2H-MoS2 (P63/mmc), vacancy of S next to a vacancy of S, 2H polytype, at the measured lattice, charge 0, atom: Mo with 4 S at 2.39 Å and 2 Mo at 2.85 Å, 2.3 Å from the defect
functional: HSE06 ΔSCF on r²SCAN geometries
remark: such values missed their lab check, which had only other elements
Mo 3d XPS chemical shift relative to the defect-free host: -0.10 eV